Calculated properties

Task: estimate the DD-PBE0 on HSE06 geometries result for a magnesium divacancy (VMg–VMg) in rocksalt MgO (charge -2, spin 1, about D2h symmetry, nucleus: Mg with 6 O at 2.01 to 2.16 Å, 2.04 Å from the atom with the most spin, mean of 4 alike).
Answer: quadrupole coupling eQVzz/h of ²⁵Mg -2.77 MHz and net spin on the atom (in its Voronoi cell) 0.002 electrons